crystal  symmetry  theory  remark  ΔHf [eV per atom]
BaYSb  P4/nmm  r2SCAN meta-GGA  -  -0.98
Na₂SiSeO₆  R3  DFT-LDA  doubtful: it includes the strain energy of another functional's geometry  -2.01
KAgCu₂Br₄ (potassium silver copper bromide)  I222  SCAN  -  -0.84
Nb-V-Rh-Sn compound NbVRh₄Sn₂  Cmmm  HSE06 hybrid DFT  not the ground state  -0.76
ZrMoS₄ (zirconium molybdenum sulfide)  Pm  DFT-LDA  -  -1.21
Sc₂InYN₄ (scandium indium yttrium nitride)  Cmmm  rev-vdW-DF2  -  -1.44
CsAcSSe  R3m  LAK  -  -2.13
ordered CdS₀.₆Se₀.₂Te₀.₂  R3m  MACE-MPA-0 (machine-learned potential)  -  -0.59
MgZn3O4  I4/mmm  r2SCAN meta-GGA  -  -1.93
Y4Te3  R-3m  PET-OMAD-S (machine-learned potential)  -  -1.17
Zn₃InAlS₆ (zinc indium aluminum sulfide)  R3m  HSE06+D3(BJ)  -  -0.95
MoNiGe2  P4mm  r2SCAN meta-GGA  -  0.18